First-principles data

Task: estimate the GFN1-xTB (tight binding) result for CoNi2Si6 (space group P-3m1).
Answer: atomic volume 14.4 Å3/atom

Task: estimate the PBEsol result for Cd3CuSn2O8 (space group Pm).
Answer: atomic volume 12.4 Å3/atom

Task: estimate the PBE result for ordered Zr0.75Ti0.25Fe2 (space group R3m).
Answer: atomic volume 14.1 Å3/atom

Task: estimate the PET-OMAD-S (machine-learned potential) result for PtGe3Se3Te (space group P4/mmm) (uniaxially strained by +2% along [110]).
Answer: atomic volume 21.0 Å3/atom